When Mg3SnO in Pm-3m, #221 is calculated with LDA (remark: without LO-TO splitting), the highest zone-center phonon is 335 cm-1.
We ran vdW-DF3-opt1 on CaMgBiCl in R-3m, #166 and found that its volume is 27.5 Å³/atom.
When Be2SnGeP4 in I-4 is calculated with r2SCAN (remark: without LO-TO splitting), the highest zone-center phonon is 595 cm-1.
When Zr2N2O in I4/mmm, #139 is calculated with TASK (remark: doubtful), the electron effective mass is 0.38 m_e.
We ran PET-OMAD-S (machine-learned potential) on BaSrAuBi in F-43m and found that its longitudinal speed of sound in a polycrystal is 2.676 km/s, its transverse speed of sound in a polycrystal is 1.435 km/s and its elastic Debye temperature is 149.5 K.
We ran PBEsol on BaSr in P-3m1, #164 and found that its resistivity times mean free path, ρλ (in the basal plane) is 30.82 10⁻¹⁶ Ω m² and its resistivity times mean free path, ρλ (along c) is 28.31 10⁻¹⁶ Ω m².
We ran PBEsol on InScMo2O8 in P-3m1, #164 (remark: without LO-TO splitting) and found that its highest zone-center phonon is 966 cm-1.
We ran SevenNet-l3i5 (machine-learned potential) on YBO2S in Cmc2_1, #36 and found that its formation energy is -2.54 eV/atom.
We ran PBEsol on ZrInSi2 in P4/mmm (remark: doubtful) and found that its mean Fermi velocity is 6.081 10⁵ m/s.
When Li2TlSb in Fm-3m, #225 is calculated with r²SCAN+D3(BJ), the volume is 21.1 Å³/atom.
When TaZrMn4 in F-43m, #216 is calculated with SevenNet-l3i5 (machine-learned potential), the lowest optical phonon at the zone centre (negative if imaginary) is 111.7 cm⁻¹.
When Ag3AuSe2 in R32, #155 (uniaxial [11-20] strain of +2%) is calculated with PET-MAD-S 1.6 (machine-learned potential), the lowest optical phonon at the zone centre (negative if imaginary) is 48.59 cm⁻¹.